Relaxed structures from a DFT study of a neutral As atom on N's site in clean InN(10-10)

They can include metastable forms and reference structures, such as a clean host or a free molecule. Learned potentials proposed many of the starting structures, and made any amorphous part.

A slab (AsH16In80N79), relaxed in r2SCAN+rVV10 with the first 48 atoms held:
176
Lattice="14.1508 0 0 0 11.4112 0 0 0 27.5" pbc="T T F"
H 0 5.147 6
H 3.538 5.147 6
H 7.075 5.147 6
H 10.613 5.147 6
H 0 10.852 6
H 3.538 10.852 6
H 7.075 10.852 6
H 10.613 10.852 6
H 0 2.487 6.701
H 3.538 2.487 6.701
H 7.075 2.487 6.701
H 10.613 2.487 6.701
H 0 8.193 6.701
H 3.538 8.193 6.701
H 7.075 8.193 6.701
H 10.613 8.193 6.701
In 0 0 7.658
In 3.538 0 7.658
In 7.075 0 7.658
In 10.613 0 7.658
N 0 2.165 7.658
N 3.538 2.165 7.658
N 7.075 2.165 7.658
N 10.613 2.165 7.658
In 0 5.706 7.658
In 3.538 5.706 7.658
In 7.075 5.706 7.658
In 10.613 5.706 7.658
N 0 7.87 7.658
N 3.538 7.87 7.658
N 7.075 7.87 7.658
N 10.613 7.87 7.658
In 1.769 2.853 8.68
In 5.307 2.853 8.68
In 8.844 2.853 8.68
In 12.382 2.853 8.68
N 1.769 5.018 8.68
N 5.307 5.018 8.68
N 8.844 5.018 8.68
N 12.382 5.018 8.68
In 1.769 8.558 8.68
In 5.307 8.558 8.68
In 8.844 8.558 8.68
In 12.382 8.558 8.68
N 1.769 10.723 8.68
N 5.307 10.723 8.68
N 8.844 10.723 8.68
N 12.382 10.723 8.68
N 1.769 2.141 10.702
N 5.307 2.141 10.702
N 8.844 2.141 10.702
N 12.382 2.141 10.704
In 1.77 5.671 10.721
In 5.307 5.671 10.721
In 8.843 5.671 10.721
In 12.382 5.67 10.723
N 1.769 7.845 10.701
N 5.307 7.845 10.702
N 8.844 7.845 10.701
N 12.382 7.844 10.702
In 1.769 11.377 10.72
In 5.307 11.378 10.72
In 8.844 11.377 10.72
In 12.382 11.378 10.72
In 0.001 2.831 11.739
In 3.538 2.831 11.738
In 7.075 2.831 11.738
In 10.612 2.831 11.739
In 0 8.535 11.736
In 3.538 8.536 11.736
In 7.075 8.536 11.736
In 10.613 8.535 11.736
N 0.003 4.994 11.757
N 3.539 4.994 11.759
N 7.074 4.994 11.759
N 10.61 4.994 11.757
N 0 10.699 11.753
N 3.538 10.699 11.753
N 7.076 10.699 11.753
N 10.613 10.699 11.753
N 0.004 2.139 13.78
N 3.538 2.139 13.779
N 7.075 2.139 13.779
N 10.609 2.139 13.78
In 0.007 5.675 13.799
In 3.541 5.678 13.8
In 7.073 5.678 13.8
In 10.606 5.675 13.8
N 0.002 7.842 13.776
N 3.538 7.844 13.776
N 7.075 7.844 13.776
N 10.611 7.842 13.776
In 0.001 11.383 13.793
In 3.537 11.383 13.793
In 7.076 11.383 13.793
In 10.612 11.383 13.793
In 1.772 2.833 14.8
In 5.307 2.833 14.795
In 8.841 2.833 14.8
In 12.382 2.83 14.792
N 1.777 4.995 14.83
N 5.307 4.996 14.833
N 8.836 4.995 14.83
N 12.382 4.991 14.804
In 1.769 8.536 14.793
In 5.307 8.539 14.79
In 8.844 8.536 14.793
In 12.382 8.538 14.788
N 1.769 10.699 14.814
N 5.307 10.7 14.811
N 8.844 10.699 14.814
N 12.382 10.699 14.811
N 1.778 2.141 16.85
N 5.307 2.137 16.84
N 8.835 2.141 16.85
N 12.382 2.132 16.838
N 1.771 7.833 16.838
N 5.307 7.841 16.837
N 8.843 7.833 16.838
N 12.382 7.839 16.833
In 1.78 5.665 16.891
In 5.307 5.676 16.888
In 8.833 5.665 16.891
In 12.382 5.67 16.856
In 1.767 11.381 16.868
In 5.307 11.378 16.865
In 8.846 11.381 16.868
In 12.382 11.373 16.868
In -0.001 2.845 17.821
In 3.551 2.842 17.842
In 7.063 2.842 17.842
In 10.614 2.845 17.821
In 0 8.551 17.814
In 3.537 8.556 17.814
In 7.077 8.556 17.814
In 10.613 8.551 17.814
N 3.554 5.002 17.936
N 7.059 5.002 17.936
N 10.618 4.999 17.871
N 14.146 4.999 17.871
N 0.001 10.705 17.879
N 3.538 10.707 17.871
N 7.076 10.707 17.871
N 10.612 10.705 17.879
N 3.551 2.104 19.913
N 7.062 2.104 19.913
N 10.615 2.113 19.904
N 14.149 2.113 19.904
N 3.528 7.833 19.894
N 7.085 7.833 19.893
N 10.619 7.823 19.9
N 14.145 7.823 19.9
In 3.502 5.675 20.041
In 7.111 5.675 20.041
In 10.638 5.667 19.988
In 14.126 5.667 19.988
In 3.531 11.358 19.99
In 7.082 11.358 19.99
In 10.617 11.374 20
In 14.147 11.374 20
In 1.774 2.986 20.669
In 8.839 2.986 20.669
In 12.382 2.994 20.675
In 1.759 8.706 20.668
In 5.307 8.692 20.68
In 8.854 8.706 20.668
In 12.382 8.708 20.671
In 5.307 2.859 20.836
N 1.72 5.004 20.924
N 8.893 5.004 20.924
N 1.765 10.727 20.94
N 5.307 10.722 20.928
N 8.848 10.727 20.94
N 12.382 10.728 20.943
N 12.382 5.014 20.952
As 5.307 5.167 21.882

A slab (AsH16In80N79), relaxed in r2SCAN+rVV10 with the first 48 atoms held:
176
Lattice="14.1508 0 0 0 11.4112 0 0 0 27.5" pbc="T T F"
H 0 5.147 6
H 3.538 5.147 6
H 7.075 5.147 6
H 10.613 5.147 6
H 0 10.852 6
H 3.538 10.852 6
H 7.075 10.852 6
H 10.613 10.852 6
H 0 2.487 6.701
H 3.538 2.487 6.701
H 7.075 2.487 6.701
H 10.613 2.487 6.701
H 0 8.193 6.701
H 3.538 8.193 6.701
H 7.075 8.193 6.701
H 10.613 8.193 6.701
In 0 0 7.658
In 3.538 0 7.658
In 7.075 0 7.658
In 10.613 0 7.658
N 0 2.165 7.658
N 3.538 2.165 7.658
N 7.075 2.165 7.658
N 10.613 2.165 7.658
In 0 5.706 7.658
In 3.538 5.706 7.658
In 7.075 5.706 7.658
In 10.613 5.706 7.658
N 0 7.87 7.658
N 3.538 7.87 7.658
N 7.075 7.87 7.658
N 10.613 7.87 7.658
In 1.769 2.853 8.68
In 5.307 2.853 8.68
In 8.844 2.853 8.68
In 12.382 2.853 8.68
N 1.769 5.018 8.68
N 5.307 5.018 8.68
N 8.844 5.018 8.68
N 12.382 5.018 8.68
In 1.769 8.558 8.68
In 5.307 8.558 8.68
In 8.844 8.558 8.68
In 12.382 8.558 8.68
N 1.769 10.723 8.68
N 5.307 10.723 8.68
N 8.844 10.723 8.68
N 12.382 10.723 8.68
N 1.77 2.14 10.703
N 5.305 2.14 10.703
N 8.844 2.14 10.704
N 12.383 2.14 10.704
In 1.77 5.671 10.72
In 5.306 5.671 10.72
In 8.843 5.671 10.719
In 12.383 5.671 10.719
N 1.77 7.846 10.701
N 5.305 7.846 10.701
N 8.843 7.846 10.7
N 12.383 7.846 10.7
In 1.77 11.377 10.722
In 5.305 11.377 10.722
In 8.843 11.378 10.723
In 12.383 11.378 10.723
In 0.002 2.829 11.739
In 3.538 2.828 11.742
In 7.073 2.829 11.739
In 10.613 2.828 11.742
N 10.613 4.99 11.746
In 0.001 8.538 11.733
In 3.538 8.536 11.738
In 7.075 8.538 11.733
In 10.613 8.54 11.73
N 0.001 4.992 11.75
N 3.538 4.992 11.753
N 7.075 4.992 11.75
N 0.002 10.701 11.761
N 3.538 10.7 11.762
N 7.074 10.701 11.761
N 10.613 10.703 11.76
N 0.006 2.137 13.781
N 3.538 2.136 13.784
N 7.07 2.137 13.781
N 10.613 2.141 13.787
In 0.002 5.678 13.788
In 3.538 5.675 13.793
In 7.074 5.678 13.788
In 10.613 5.678 13.782
N 0 7.845 13.772
N 3.538 7.843 13.779
N 7.076 7.845 13.772
N 10.613 7.845 13.766
In 0.006 11.382 13.805
In 3.538 11.38 13.806
In 7.07 11.382 13.805
In 10.613 11.386 13.804
In 1.771 2.826 14.807
In 5.304 2.826 14.807
In 8.836 2.829 14.798
In 12.39 2.829 14.798
N 1.768 4.988 14.809
N 5.307 4.988 14.809
N 8.847 4.991 14.8
N 12.38 4.991 14.801
In 1.767 8.539 14.79
In 5.309 8.539 14.79
In 8.847 8.543 14.781
In 12.379 8.543 14.781
N 1.772 10.702 14.839
N 5.304 10.702 14.839
N 8.841 10.705 14.826
N 12.385 10.705 14.826
In 8.849 5.675 16.846
In 12.378 5.675 16.846
N 1.747 7.831 16.832
N 5.329 7.831 16.832
N 8.843 7.844 16.822
N 12.383 7.844 16.822
N 1.783 2.131 16.856
N 5.292 2.131 16.856
N 8.833 2.141 16.851
N 12.394 2.141 16.851
In 1.756 5.666 16.858
In 5.32 5.666 16.858
In 1.789 11.372 16.905
In 5.287 11.372 16.905
In 8.841 11.384 16.887
In 12.386 11.384 16.887
In 10.613 2.872 17.791
N 7.086 4.962 17.847
N 14.14 4.962 17.847
In 3.538 8.502 17.801
In 10.613 8.536 17.813
In 7.085 8.602 17.8
In 14.141 8.602 17.8
In 0.019 2.807 17.867
In 7.057 2.807 17.867
In 3.538 2.851 17.863
N 3.538 5.003 17.859
N 10.613 5.026 17.889
N 3.538 10.649 17.917
N 10.613 10.691 17.879
N 0.006 10.753 17.925
N 7.069 10.753 17.925
N 10.613 2.1 19.85
N 7.199 7.823 19.829
N 14.027 7.823 19.829
In 7.204 5.709 19.896
In 14.022 5.709 19.896
N 3.538 7.776 19.862
N 10.613 7.843 19.918
N 7.081 2.138 19.991
N 14.145 2.138 19.991
In 3.538 5.629 19.958
In 10.613 5.69 20.023
In 10.613 11.377 19.983
In 3.538 10.915 20.126
In 0.072 11.359 20.086
In 7.003 11.359 20.086
As 3.538 2.035 20.404
In 8.898 2.967 20.669
In 12.328 2.967 20.669
In 1.698 8.385 20.731
In 5.378 8.385 20.731
In 8.868 8.771 20.682
In 12.358 8.771 20.682
In 1.468 3.304 21.001
In 5.607 3.304 21.001
N 8.862 4.986 20.963
N 12.364 4.987 20.963
N 1.682 5.345 20.962
N 5.394 5.345 20.962
N 1.711 10.419 21.006
N 5.365 10.418 21.006
N 8.843 10.788 20.961
N 12.383 10.788 20.961

A slab (AsH16In80N79), relaxed in r2SCAN+rVV10 with the first 48 atoms held:
176
Lattice="14.1508 0 0 0 11.4112 0 0 0 27.5" pbc="T T F"
H 0 5.147 6
H 3.538 5.147 6
H 7.075 5.147 6
H 10.613 5.147 6
H 0 10.852 6
H 3.538 10.852 6
H 7.075 10.852 6
H 10.613 10.852 6
H 0 2.487 6.701
H 3.538 2.487 6.701
H 7.075 2.487 6.701
H 10.613 2.487 6.701
H 0 8.193 6.701
H 3.538 8.193 6.701
H 7.075 8.193 6.701
H 10.613 8.193 6.701
In 0 0 7.658
In 3.538 0 7.658
In 7.075 0 7.658
In 10.613 0 7.658
N 0 2.165 7.658
N 3.538 2.165 7.658
N 7.075 2.165 7.658
N 10.613 2.165 7.658
In 0 5.706 7.658
In 3.538 5.706 7.658
In 7.075 5.706 7.658
In 10.613 5.706 7.658
N 0 7.87 7.658
N 3.538 7.87 7.658
N 7.075 7.87 7.658
N 10.613 7.87 7.658
In 1.769 2.853 8.68
In 5.307 2.853 8.68
In 8.844 2.853 8.68
In 12.382 2.853 8.68
N 1.769 5.018 8.68
N 5.307 5.018 8.68
N 8.844 5.018 8.68
N 12.382 5.018 8.68
In 1.769 8.558 8.68
In 5.307 8.558 8.68
In 8.844 8.558 8.68
In 12.382 8.558 8.68
N 1.769 10.723 8.68
N 5.307 10.723 8.68
N 8.844 10.723 8.68
N 12.382 10.723 8.68
N 1.771 2.14 10.704
N 5.304 2.14 10.704
N 8.846 2.14 10.702
N 12.38 2.14 10.702
In 1.771 5.672 10.72
In 5.305 5.672 10.72
In 8.852 5.675 10.714
In 12.374 5.675 10.714
N 1.768 7.847 10.704
N 5.308 7.847 10.704
N 8.847 7.849 10.704
N 12.379 7.849 10.704
In 1.77 11.377 10.722
In 5.306 11.377 10.722
In 8.846 11.377 10.722
In 12.38 11.377 10.722
In -0.001 2.826 11.737
In 3.538 2.834 11.743
In 7.076 2.826 11.737
In 10.613 2.83 11.742
N 7.084 4.988 11.73
N 14.142 4.988 11.73
In 3.538 8.533 11.742
In 7.078 8.541 11.738
In 10.613 8.539 11.745
In 14.149 8.541 11.738
N 3.538 4.997 11.76
N 10.613 4.995 11.76
N -0.001 10.703 11.758
N 3.538 10.698 11.759
N 7.076 10.703 11.758
N 10.613 10.702 11.762
N 7.08 2.142 13.781
N 10.613 2.14 13.784
N 14.147 2.142 13.781
N 3.538 2.15 13.788
In 3.538 5.665 13.81
In 7.107 5.676 13.757
In 10.613 5.681 13.8
In 14.12 5.676 13.757
N 3.538 7.831 13.784
N 7.08 7.843 13.779
N 10.613 7.848 13.788
N 14.146 7.843 13.779
In 3.538 11.394 13.797
In 7.08 11.389 13.8
In 10.613 11.384 13.805
In 14.146 11.389 13.8
In 1.764 2.816 14.816
In 5.311 2.816 14.816
In 8.846 2.835 14.804
In 12.38 2.835 14.804
N 1.73 4.983 14.773
N 5.345 4.983 14.773
N 8.849 4.999 14.829
N 12.378 4.999 14.829
In 1.77 8.549 14.783
In 5.306 8.549 14.783
In 8.843 8.54 14.808
In 12.384 8.54 14.808
N 1.77 10.7 14.807
N 5.306 10.7 14.807
N 8.843 10.702 14.829
N 12.383 10.702 14.829
N 1.736 2.033 16.834
N 5.34 2.033 16.834
In 1.575 5.749 16.773
In 5.501 5.748 16.773
N 1.737 7.911 16.848
N 5.339 7.911 16.848
N 8.842 2.142 16.852
N 12.384 2.142 16.852
In 8.882 5.672 16.892
In 12.345 5.672 16.892
N 8.852 7.842 16.857
N 12.374 7.842 16.857
In 1.76 11.277 16.889
In 5.316 11.277 16.889
In 8.845 11.387 16.884
In 12.381 11.387 16.884
In 3.538 2.567 17.844
In 0.014 2.846 17.83
In 7.062 2.846 17.83
In 10.613 2.841 17.839
In 10.613 8.573 17.838
N 7.139 5.002 17.927
N 10.613 4.99 17.919
N 14.088 5.002 17.927
In 3.538 8.444 17.919
In 7.104 8.564 17.867
In 14.123 8.564 17.867
N 3.538 10.641 17.945
N 7.098 10.709 17.926
N 10.613 10.724 17.902
N 14.128 10.709 17.926
As 3.538 5.072 18.173
N 10.613 2.13 19.932
N 0.012 2.16 19.923
N 7.064 2.16 19.923
N 10.613 7.838 19.924
In 7.088 0.007 20.029
In 14.138 0.007 20.029
N 3.538 2.061 20
In 10.613 5.684 20.028
N 0.011 7.822 19.952
N 7.064 7.822 19.952
In 10.613 11.387 20.027
In 0.033 5.667 20.062
In 7.043 5.667 20.062
N 3.538 7.875 20.127
In 3.538 11.335 20.084
In 1.789 3.011 20.719
In 5.286 3.01 20.719
In 8.844 3.028 20.687
In 12.383 3.028 20.687
In 3.538 5.782 20.695
In 8.845 8.712 20.698
In 12.381 8.712 20.698
In 1.724 8.768 20.763
In 5.351 8.768 20.763
N 8.843 5.046 20.966
N 12.383 5.046 20.966
N 8.846 10.734 20.961
N 12.38 10.734 20.961
N 1.736 10.785 21.014
N 5.339 10.785 21.014
N 1.671 4.991 21.247
N 5.404 4.991 21.247

A slab (AsH16In80N79), relaxed in r2SCAN+rVV10 with the first 48 atoms held:
176
Lattice="14.1508 0 0 0 11.4112 0 0 0 27.5" pbc="T T F"
H 0 5.147 6
H 3.538 5.147 6
H 7.075 5.147 6
H 10.613 5.147 6
H 0 10.852 6
H 3.538 10.852 6
H 7.075 10.852 6
H 10.613 10.852 6
H 0 2.487 6.701
H 3.538 2.487 6.701
H 7.075 2.487 6.701
H 10.613 2.487 6.701
H 0 8.193 6.701
H 3.538 8.193 6.701
H 7.075 8.193 6.701
H 10.613 8.193 6.701
In 0 0 7.658
In 3.538 0 7.658
In 7.075 0 7.658
In 10.613 0 7.658
N 0 2.165 7.658
N 3.538 2.165 7.658
N 7.075 2.165 7.658
N 10.613 2.165 7.658
In 0 5.706 7.658
In 3.538 5.706 7.658
In 7.075 5.706 7.658
In 10.613 5.706 7.658
N 0 7.87 7.658
N 3.538 7.87 7.658
N 7.075 7.87 7.658
N 10.613 7.87 7.658
In 1.769 2.853 8.68
In 5.307 2.853 8.68
In 8.844 2.853 8.68
In 12.382 2.853 8.68
N 1.769 5.018 8.68
N 5.307 5.018 8.68
N 8.844 5.018 8.68
N 12.382 5.018 8.68
In 1.769 8.558 8.68
In 5.307 8.558 8.68
In 8.844 8.558 8.68
In 12.382 8.558 8.68
N 1.769 10.723 8.68
N 5.307 10.723 8.68
N 8.844 10.723 8.68
N 12.382 10.723 8.68
N 1.741 2.13 10.687
N 5.307 2.139 10.698
N 8.872 2.13 10.687
N 12.382 2.141 10.706
In 1.762 5.676 10.719
In 5.307 5.672 10.723
In 8.851 5.676 10.719
In 12.382 5.67 10.723
N 1.765 7.849 10.704
N 5.307 7.847 10.707
N 8.848 7.85 10.704
N 12.382 7.845 10.705
In 1.764 11.369 10.725
In 5.307 11.374 10.724
In 8.849 11.369 10.725
In 12.382 11.377 10.725
In 3.509 2.825 11.69
In 7.104 2.825 11.69
N 3.532 4.989 11.749
N 7.081 4.989 11.749
In 3.535 8.542 11.738
In 7.078 8.542 11.738
In 10.616 8.535 11.748
In 14.148 8.535 11.748
In 10.618 2.829 11.752
In 14.146 2.829 11.752
N -0.001 4.994 11.764
N 10.614 4.994 11.764
N 3.536 10.703 11.763
N 7.077 10.703 11.763
N 10.616 10.699 11.77
N 14.148 10.698 11.77
N 3.502 2.131 13.719
N 7.111 2.131 13.719
N -0.001 2.142 13.795
N 10.614 2.142 13.795
In 3.5 5.686 13.786
In 7.113 5.686 13.786
In 10.617 5.673 13.808
In 14.147 5.673 13.808
N -0.001 7.842 13.791
N 3.506 7.839 13.774
N 7.107 7.839 13.774
N 10.614 7.842 13.791
In 0 11.387 13.813
In 3.555 11.371 13.815
In 7.058 11.371 13.816
In 10.613 11.387 13.813
In 5.307 2.938 14.552
In 1.775 2.811 14.828
In 8.839 2.811 14.828
In 12.382 2.832 14.819
N 1.762 4.974 14.835
N 8.851 4.974 14.835
N 12.382 4.997 14.843
N 5.307 5.079 14.792
In 5.307 8.428 14.787
In 12.382 8.535 14.812
In 1.762 8.557 14.81
In 8.852 8.557 14.81
N 5.307 10.582 14.793
N 1.774 10.72 14.843
N 8.839 10.72 14.843
N 12.382 10.698 14.836
N 1.73 7.835 16.844
N 8.883 7.835 16.844
N 1.688 2.126 16.886
As 5.307 2.086 16.912
N 8.925 2.126 16.886
N 12.382 2.122 16.861
In 5.307 5.597 16.913
In 1.722 5.683 16.877
In 8.891 5.683 16.877
In 12.382 5.678 16.901
N 5.307 7.799 16.875
N 12.382 7.846 16.865
In 5.307 10.986 16.916
In 1.782 11.362 16.916
In 8.831 11.362 16.916
In 12.382 11.37 16.896
In 10.663 2.841 17.887
In 14.101 2.841 17.887
N 10.628 4.994 17.93
N 14.136 4.995 17.93
In 3.502 8.412 17.889
In 7.111 8.412 17.889
In 10.622 8.567 17.855
In 14.142 8.567 17.855
N 3.484 10.563 17.95
N 10.617 10.716 17.925
N 14.147 10.716 17.925
In 3.275 2.979 18.032
In 7.339 2.979 18.032
N 3.482 5.114 17.967
N 7.131 5.114 17.967
N 7.129 10.563 17.95
N 0.004 7.826 19.938
N 10.609 7.826 19.938
N 10.626 2.123 19.983
N 14.138 2.123 19.983
In 0 5.675 20.042
In 10.614 5.675 20.042
N 3.539 7.814 20.014
N 7.074 7.814 20.014
In 3.512 11.372 20.021
In 7.102 11.372 20.021
In 10.62 11.377 20.05
In 14.144 11.377 20.05
N 3.451 2.12 20.056
N 7.163 2.12 20.056
In 3.534 5.669 20.127
In 7.079 5.669 20.127
In 5.307 2.931 20.688
In 1.76 8.716 20.73
In 5.307 8.749 20.712
In 8.853 8.715 20.73
In 12.382 8.698 20.709
In 12.382 3.014 20.757
In 1.71 2.994 20.87
In 8.904 2.994 20.871
N 5.307 10.775 20.946
N 5.307 4.949 20.982
N 1.744 5.028 21.026
N 8.869 5.029 21.026
N 12.382 5.04 20.993
N 1.758 10.736 21.002
N 8.855 10.735 21.002
N 12.382 10.717 20.992

A slab (AsH16In80N79), relaxed in r2SCAN+rVV10 with the first 48 atoms held:
176
Lattice="14.1508 0 0 0 11.4112 0 0 0 27.5" pbc="T T F"
H 0 5.147 6
H 3.538 5.147 6
H 7.075 5.147 6
H 10.613 5.147 6
H 0 10.852 6
H 3.538 10.852 6
H 7.075 10.852 6
H 10.613 10.852 6
H 0 2.487 6.701
H 3.538 2.487 6.701
H 7.075 2.487 6.701
H 10.613 2.487 6.701
H 0 8.193 6.701
H 3.538 8.193 6.701
H 7.075 8.193 6.701
H 10.613 8.193 6.701
In 0 0 7.658
In 3.538 0 7.658
In 7.075 0 7.658
In 10.613 0 7.658
N 0 2.165 7.658
N 3.538 2.165 7.658
N 7.075 2.165 7.658
N 10.613 2.165 7.658
In 0 5.706 7.658
In 3.538 5.706 7.658
In 7.075 5.706 7.658
In 10.613 5.706 7.658
N 0 7.87 7.658
N 3.538 7.87 7.658
N 7.075 7.87 7.658
N 10.613 7.87 7.658
In 1.769 2.853 8.68
In 5.307 2.853 8.68
In 8.844 2.853 8.68
In 12.382 2.853 8.68
N 1.769 5.018 8.68
N 5.307 5.018 8.68
N 8.844 5.018 8.68
N 12.382 5.018 8.68
In 1.769 8.558 8.68
In 5.307 8.558 8.68
In 8.844 8.558 8.68
In 12.382 8.558 8.68
N 1.769 10.723 8.68
N 5.307 10.723 8.68
N 8.844 10.723 8.68
N 12.382 10.723 8.68
N 1.736 2.124 10.671
N 5.339 2.124 10.671
N 8.845 2.144 10.709
N 12.382 2.144 10.709
In 1.73 5.684 10.717
In 5.345 5.684 10.717
In 8.848 5.666 10.726
In 12.378 5.666 10.726
N 1.735 7.842 10.699
N 5.34 7.842 10.699
N 8.846 7.844 10.707
N 12.38 7.844 10.707
In 1.785 11.355 10.737
In 5.29 11.355 10.737
In 8.844 11.381 10.727
In 12.383 11.381 10.727
In 3.538 2.936 11.52
N 3.538 5.083 11.735
In 3.538 8.419 11.732
In 10.613 8.533 11.749
N 3.538 10.572 11.728
In 7.077 2.808 11.774
In 10.613 2.828 11.75
In 14.149 2.808 11.774
N 7.086 4.974 11.775
N 10.613 4.996 11.777
N 14.141 4.974 11.775
In 7.088 8.553 11.752
In 14.138 8.553 11.752
N 0.002 10.718 11.78
N 7.074 10.718 11.78
N 10.613 10.698 11.766
N 7.166 2.129 13.824
N 10.613 2.123 13.787
N 14.061 2.129 13.824
In 3.538 5.604 13.841
In 7.123 5.687 13.804
In 10.613 5.685 13.82
In 14.104 5.687 13.804
N 3.538 7.804 13.816
N 7.113 7.838 13.784
N 14.113 7.838 13.784
N 10.613 7.85 13.798
In 3.538 10.995 13.833
In 0.009 11.369 13.838
In 7.066 11.369 13.838
In 10.613 11.371 13.813
As 3.538 2.089 13.857
In 8.855 8.546 14.833
In 12.372 8.546 14.833
In 8.905 2.827 14.854
In 12.321 2.827 14.854
N 8.862 4.99 14.865
N 12.364 4.99 14.865
N 1.712 5.088 14.893
N 5.364 5.088 14.893
In 1.731 8.417 14.854
In 5.344 8.417 14.854
N 1.714 10.571 14.886
N 5.361 10.571 14.886
N 8.851 10.704 14.857
N 12.376 10.704 14.857
In 1.504 2.946 15.002
In 5.572 2.946 15.002
N 8.861 2.135 16.909
N 12.366 2.135 16.909
In 8.848 5.671 16.922
In 12.378 5.671 16.922
N 1.762 7.834 16.931
N 5.313 7.834 16.931
N 8.845 7.842 16.881
N 12.381 7.842 16.881
In 1.755 11.365 16.903
In 5.321 11.365 16.903
In 8.851 11.374 16.918
In 12.376 11.374 16.918
N 1.703 2.129 16.987
N 5.372 2.129 16.987
In 1.757 5.678 16.978
In 5.318 5.678 16.978
In 3.538 2.825 17.866
In 10.613 2.851 17.914
N 3.538 4.979 17.942
N 10.613 5.005 17.947
In 3.538 8.573 17.873
In 7.089 8.563 17.883
In 10.613 8.553 17.871
In 14.137 8.563 17.883
N 3.538 10.728 17.917
N 7.086 10.715 17.946
N 10.613 10.707 17.945
N 14.141 10.715 17.946
In 7.13 2.84 17.964
In 14.096 2.841 17.964
N 7.097 4.996 17.963
N 14.129 4.996 17.963
N 3.538 2.119 19.969
N 7.098 2.116 20.041
N 10.613 2.124 20.003
N 14.128 2.116 20.04
N 3.538 7.822 19.956
N 7.082 7.825 19.97
N 10.613 7.825 19.958
N 14.144 7.825 19.97
In 3.538 11.377 20.046
In 3.538 5.667 20.062
In 7.086 5.673 20.081
In 10.613 5.674 20.065
In 14.141 5.673 20.082
In 7.081 11.372 20.072
In 10.613 11.376 20.068
In 14.145 11.372 20.072
In 1.773 2.997 20.741
In 5.303 2.997 20.741
In 1.769 8.702 20.723
In 5.306 8.701 20.723
In 8.85 8.704 20.737
In 12.377 8.705 20.737
In 8.858 3.007 20.802
In 12.368 3.007 20.802
N 1.768 5.021 20.997
N 5.307 5.022 20.997
N 8.853 5.034 21.027
N 12.373 5.034 21.027
N 1.773 10.723 20.987
N 5.302 10.723 20.987
N 8.849 10.724 21.012
N 12.377 10.724 21.012
